| compound | case | method | remark | log10 of the uptake rate on TiN(100) over that on Al2O3 (150 °C) |
|---|---|---|---|---|
| bare TiN(100) versus amorphous Al$_{2}$O$_{3}$ with 7.2 OH per nm² | initial uptake of bis(ethylbenzene)molybdenum after the inhibitor pyridine (100 Pa; a full layer wherever it stays), at 10 Pa precursor | transition-state theory on rev-vdW-DF2//r2SCAN+rVV10 (no better than guessing on published processes) | this method missed its lab check on sticking probabilities; first steps on ideal surfaces, not a film's selectivity; one patch of a glass that a learned potential made; the slab has a lower form; this approach missed its lab check on selectivity; uptake on Al2O3 may be too low; uptake on TiN(100) is rough | -16.8 |